Computed values

According to PBEsol, Zr15VSi16 (Cm) has a mass density of 5.69 g/cm^3, a formation energy with respect to competing phases of 36 meV atom⁻¹ and a density of states at the Fermi energy of 0.29 per eV per atom.
At the r2SCAN+rVV10, against HSE06's band edges level, calcium replacing rhodium (Ca_Rh) in monoclinic RhSe2Cl7 (P21/c, no. 14) shows an EC − ED of 2.26 eV, an acceptor charge transition level referenced to the VBM of 1.75 eV and a depth of the deepest CTL from the closest band edge of 1.49 eV.
At the r2SCAN+rVV10 level, orthorhombic MgCs2Br4 (Pnma, no. 62) shows a net spin moment of 0.0 μB/atom.
At the r2SCAN level, tetragonal GaPdZr4 (I422, no. 97) shows a Wulff-averaged surface energy of 1.74 J/m^2, an equilibrium crystal shape (ECS) flatness of 1.01, an elongation of the crystal's equilibrium form of 1, an equilibrium morphology sphericity of 0.97 and an energy of formation for a particle 5 nanometres in size of -0.216 eV atom⁻¹.
According to r2SCAN, the tetragonal AlCu2BO4 (101) surface (I-4, no. 82) has a surface energy of 0.7 J/m^2.
According to HSE06, Ca2LaTaO6 (Pc) has a computed Eg (direct) of 5.91 eV.
According to r2SCAN, the (001) surface of BaSn2S5 (Pccn) has an ionization potential (IP) of 5.7 eV.
At the r2SCAN+rVV10 level, Cu2SnSe2S (Cmc21) shows an elongation of the crystal's equilibrium form of 1.01, an equilibrium crystal shape (ECS) flatness of 1.23, a percentage of total facet area from the dominant form in the equilibrium morphology of 30 %, a Wulff-averaged surface energy of 0.436 J/m^2, an energy of formation for a particle 5 nanometres in size of -0.260 eV atom⁻¹ and an equilibrium morphology sphericity of 0.89.